According to HSE06+D3(BJ), C₁₂H₁₀CuN₁₂ [P1̄] ((001) in-plane biaxial strain of +0.75%) has a largest spin moment on one atom of 0.749 μB.
According to r²SCAN, BiFe₂Pd₉ [I4/mmm] (I4/mmm-ordered, unlike-pair fraction 56%) has a density of states within about 0.4 eV of the Fermi level of 0.658 states/eV per atom, a spin polarisation near the Fermi level of -37.26 %, a largest spin moment on one atom of 3.650 μB and an energy relative to the P4/mmm order of 10.45 meV/atom.
At the LDA level, C₄H₅NO₄Se [P1̄] (+1.6% [010] uniaxial strain) shows a calculated band gap of 2.5 eV.
According to PBEsol, Ga3BN3Sb [Cm] (at 9 GPa) has a density of states within about 0.2 eV of the Fermi level of 0.260 states/eV per atom.